{"formula": "Y2MoWO8", "sg": "C2", "xc": "DFT-r2SCAN", "mean separation ⟨d⟩ between tungsten and its 6 closest neighbors [Å]": 1.967, "mean separation ⟨d⟩ between molybdenum and its 6 closest neighbors [Å]": 2.076}
{"formula": "WF5", "sg": "C2/c, no. 15", "xc": "r2SCAN+rVV10", "mean separation ⟨d⟩ between tungsten and its 6 closest neighbors [Å]": 1.899}
{"formula": "ordered Mo0.75W0.25O3", "sg": "Cm, no. 8", "xc": "DFT-HSE06", "mean separation ⟨d⟩ between tungsten and its 6 closest neighbors [Å]": 1.936, "mean separation ⟨d⟩ between molybdenum and its 6 closest neighbors [Å]": 1.935}